{"formula": "CuSe", "sg": "Fm-3m, cubic", "xc": "DFT (LDA)", "density of states within about 0.2 eV of the Fermi level [states/eV per atom]": 0.464, "mean Fermi velocity [10⁵ m/s]": 8.961, "energy relative to the P63/mmc structure [meV/atom]": 5.57}
{"formula": "ordered NbSe₀.₅Te₁.₅", "case": "two-dimensional (2D) nanosheet", "xc": "DFT-r2SCAN", "density of states within about 0.2 eV of the Fermi level [states/eV per atom]": 0.684}
{"formula": "NbMoCu₆", "sg": "P-6m2, hexagonal", "case": "at 4 GPa", "xc": "DFT-PBEsol", "density of states within about 0.2 eV of the Fermi level [states/eV per atom]": 0.870}
{"formula": "Nb4SiCN2", "sg": "C2/m", "case": "+4.5% biaxial strain in the (001) plane", "xc": "DFT-PBE", "density of states within about 0.2 eV of the Fermi level [states/eV per atom]": 0.469, "energy relative to the unstrained cell [meV/atom]": 54.71, "mean in-plane stress, positive in tension [GPa]": 13.13}
{"formula": "Cu₆GaBi", "sg": "P-6m2, hexagonal", "case": "+1% biaxial strain in the (0001) plane, other dimensions held", "xc": "DFT-PBE", "density of states within about 0.2 eV of the Fermi level [states/eV per atom]": 0.311, "mean in-plane stress, positive in tension [GPa]": 1.799}
{"formula": "In₂AgSn", "sg": "P4/mmm, tetragonal", "xc": "DFT-PBEsol", "density of states within about 0.2 eV of the Fermi level [states/eV per atom]": 0.431, "mean Fermi velocity [10⁵ m/s]": 7.980}
{"formula": "CoNiCu", "sg": "P3m1, trigonal", "case": "-1.6% uniaxial strain along [11-20]", "xc": "DFT-PBE", "density of states within about 0.2 eV of the Fermi level [states/eV per atom]": 1.111, "mean Fermi velocity [10⁵ m/s]": 2.928, "spin polarisation near the Fermi level [%]": -69.01, "largest spin moment on one atom [μB]": 1.657, "energy relative to the unstrained cell [meV/atom]": 2.176, "uniaxial stress, positive in tension [GPa]": -3.868}
{"formula": "δ′-NbN", "sg": "P63/mmc", "case": "-0.8% uniaxial strain along [1-100]", "xc": "LAK", "density of states within about 0.2 eV of the Fermi level [states/eV per atom]": 0.276, "mean Fermi velocity [10⁵ m/s]": 4.367}